| Compound | Symmetry | System | Method | Average DOS within approximately ±0.2 eV of the Fermi level [states/eV per atom] |
|---|---|---|---|---|
| Y₄IrS₃ | Cmmm, No. 65 | - | optB88-vdW | 0.656 |
| Nb₅Mn | Cmmm, No. 65 | - | DFT-PBEsol | 0.949 |
| TaRuPd4 | F-43m | on the lattice of TaRuNi4 | HISS | 0.665 |
| CePtPO | P4/nmm, No. 129 | - | LDA (VWN) | 1.253 |